the gas-phase reaction Ti(NMe2)3(OMe) → Ti(NMe2)3 + OMe | a collision-limit estimate on ωB97M-V//PBE0-D3(BJ) (remark: not checked against measurements; unsure, as CCSD(T) disagrees) | common logarithm of an upper bound on the high-pressure-limit rate constant in s⁻¹ at 200 °C: -28.2 | common logarithm of an upper bound on the high-pressure-limit rate constant in s⁻¹ at 300 °C: -20.1 | common logarithm of an upper bound on the high-pressure-limit rate constant in s⁻¹ at 400 °C: -14.4
bare Ru(0001), reaction HfCp(NMe2)3 → C11H22HfN3* + H* (by C-H scission; HfCp(NMe2)3 = (cyclopentadienyl)tris(dimethylamido)hafnium) at a full inhibitor layer of benzenethiol (bound by PhSH → C6H5* + S* + ½ H2; 1.9 per nm²), less one molecule per cell,, 1.57 nm² cell, gas at 10 Pa | transition-state theory on rev-vdW-DF2//r2SCAN+rVV10 (remark: not checked against measurements; with estimated vibrations) | activation energy for reaction out of the adsorbed state from the Arrhenius equation at 250 °C: 0.76 eV | log10(k/s⁻¹) from the adsorbed state at 250 °C: 5.8 | common logarithm of the rate coefficient for the reverse process (per second) at 250 °C: 6.0 | log10 of the reaction probability per impingement at T = 250 °C: -0.1
gaseous SiMe2(OiPr)⁻, singlet, anion of: isopropoxodimethylsilicon | ωB97X-D3(BJ) | zero-point energy: 4.642 eV
free-standing monolayer 1T-PtSe₂ with one Pt vacancy and one adsorbed Rh atom, at the transition state for crossing the sheet | r2SCAN+rVV10 | atom height above the monolayer mid-plane: 0.96 Å | q_Bader(Rh): 0.26 e | atomic moment of rhodium by Hirshfeld analysis: 0.52 μ_B | total magnetic moment: 1 μ_B | minimum Rh–Se distance: 2.35 Å | minimum Rh–Pt distance: 2.75 Å
the aqueous cleavage of the Si-N bond of Si(NH2)2F-NHSiH3 (a cluster model of silicon nitride) by HF2⁻, 6 further explicit waters, etchant at 1 mol/L, an alternative to the lowest path found, associative path | ωB97M-V/SMD//B3LYP-D4 (remark: this method missed its lab check; ωB97M-V's Si-N barriers are far below those from measured etch rates) | effective activation Gibbs energy at 25 °C (maximum rise above the lowest preceding minimum, reactants included): 58.2 kJ mol⁻¹
disordered RuO₂ layer on Ru(0001), with 3.8 OH per nm² (a model of ruthenium's native oxide), tetrakis(dimethylamido)hafnium adsorbed on a full inhibitor layer of (dimethylamino)trimethylsilane (bound by SiMe3(NMe2) + H* → SiC3H9* + C2H7N; 2.5 per nm²), 1.57 nm² supercell | r2SCAN+rVV10 (remark: one patch of a glass that a learned potential made) | smallest separation between an Hf atom of the molecule and an H atom of an inhibitor: 3.21 Å | Δz of the precursor's Hf from the undisturbed layer's top heavy atom, positive above it: 2.9 Å | q_Bader of the adsorbed molecule: 0.14 e
conversion of surface-bound RhCl(CO)₂ and AlH₃ into surface-bound AlH₃Cl and Rh(CO)₂ on Rh(111) | harmonic transition-state theory on RPBE//rev-vdW-DF2 | log10 k_fwd (s⁻¹ per site, unit coverages) at 200 °C: 2.7 | log10 k_fwd (s⁻¹ per site, unit coverages) at 300 °C: 4.2 | log10 k_fwd (s⁻¹ per site, unit coverages) at 400 °C: 5.4 | log10 of the site-normalized backward rate constant in s⁻¹ at unit coverages, 300 °C: -4.7
Ru₃(CO)₁₂–purge–SiH₂Cl₂–purge sequence for thermal atomic layer deposition of RuSi on RuSi(110) (CsCl prototype, Ru/Si surface termination), doses: 10 Pa for 2 s then 100 Pa for 10 s, with 5 s purges | a mean-field microkinetic model on r2SCAN+rVV10//rev-vdW-DF2 (worse than guessing on published processes) (remark: this model missed its lab check; growth from the precursor alone may be false; the model has no sink for the precursor's carbon, so any that stays limits growth; some by-products' volatility is assumed; unlimited, CVD-like growth from an endless supply of gas, off the film's composition, with solid C favoured) | net growth per cycle of ruthenium at a deposition temperature of 200 °C: 110 atoms/nm² | net growth per cycle of silicon at a deposition temperature of 200 °C: 21 atoms/nm² | net growth per cycle of ruthenium at a deposition temperature of 300 °C: 17000 atoms/nm² | net growth per cycle of silicon at a deposition temperature of 300 °C: 6500 atoms/nm²
the aqueous cleavage of the Si-C bond of Si(OH)3-CH2CH2SiH3 (a cluster model of SiC or SiCO) by water, 3 further explicit waters, in pure water, direct path with no adduct | ωB97M-V/SMD//B3LYP-D4 (remark: this method missed its lab check) | effective activation Gibbs energy at 25 °C (maximum rise above the lowest preceding minimum, reactants included): 200.6 kJ mol⁻¹ | base-10 logarithm of the per-bond Eyring rate (s⁻¹) in neat water at 25 °C: -22.3
w-Ga₀.₅₆₇Sc₀.₄₃₃N with a 180° domain wall on (11-20), a-plane (armchair) inversion domain boundary, one random occupation of 240 lattice sites | r2SCAN+rVV10 | single-domain lattice constant a: 3.346 Å | single-domain lattice constant c: 5.152 Å
step in which adsorbed SiH₄ and adsorbed Cl react to give adsorbed SiH₃ and adsorbed HCl on Co/Si-terminated CoSi(100) | r2SCAN+rVV10//rev-vdW-DF2 (remark: not checked against measurements; the slab's lower magnetic state isn't used) | ΔEr (each adsorbed species calculated separately): 0.58 eV
a-InGaZnO₄ (cooling rate 270 K/ps), O atom (of a hydroxyl; neighbours Ga at 2.06 Å (which has 5 O), Zn at 2.14 Å (5 O), In at 2.17 Å (6 O); H at 0.964 Å; 0.96 Å from the defect) at interstitial H (charge +1; as a hydroxyl; nearest metals Ga at 2.3 Å, In at 2.5 Å, Ga at 2.5 Å, Zn at 2.6 Å and Ga at 2.7 Å) | HSE06 on r2SCAN geometries (remark: such values missed their lab check; a learned potential made the glass) | C_Q(¹⁷O): -6.14 MHz | ηQ: 0.47
cyclo[C(CH2)CHCHCHCH] adsorbed on Sc/Si-terminated ScSi(010) (axes c < a < b) | optB88-vdW//rev-vdW-DF2 (remark: the same calculation in rev-vdW-DF2 missed its lab check on binding energies) | harmonic-oscillator adsorption free energy at 10 Pa, 200 °C: -1.89 eV | harmonic-oscillator adsorption free energy at 10 Pa, 300 °C: -1.62 eV | harmonic-oscillator adsorption free energy at 10 Pa, 400 °C: -1.35 eV
amorphous HfO2 with 6.7 OH per nm², (cyclopentadienyl)tris(dimethylamido)hafnium adsorbed on a full inhibitor layer of aniline (bound by aniline + OH* → C6H6N* + H2O; 4.2 per nm²), less one molecule per cell,, 1.19 nm² cell, gas at 10 Pa | transition-state theory on rev-vdW-DF2//r2SCAN+rVV10 (remark: not checked against measurements; one patch of a glass that a learned potential made; with estimated vibrations) | lg θeq for molecular adsorption at 250 °C, with no reactions considered: -9.1
the gas-phase reaction HfCp2Cl2 + cyclo[NHSiH2NHSiH2] → Hf(cyclo[NSiH2NHSiH2])CpCl2 + CpH, second reactant: a molecular model of a silazane ring of two Si; surface modeled: silicon nitride | ωB97M-V//ωB97X-D3(BJ) (remark: not checked against measurements; a structure keeps a stray imaginary mode) | enthalpy of reaction at 298 K: 43.9 kJ mol⁻¹ | Gibbs free energy of the products relative to the reactants at 100 °C and 1 bar: 34.7 kJ mol⁻¹ | Gibbs free energy of the products relative to the reactants at 200 °C and 1 bar: 33.4 kJ mol⁻¹ | Gibbs free energy of the products relative to the reactants at 300 °C and 1 bar: 32.2 kJ mol⁻¹ | Gibbs free energy of the products relative to the reactants at 400 °C and 1 bar: 31.3 kJ mol⁻¹
SiBr₂Cl₂* → SiBrCl₂* + Br* on the Si-terminated C54-TiSi₂(111) surface | r2SCAN+rVV10//rev-vdW-DF2 (remark: the same calculation in rev-vdW-DF2 missed its lab check) | reaction barrier measured from the adsorbed reactant: 0.53 eV | TS energy vs. gas-phase reactant: 0.08 eV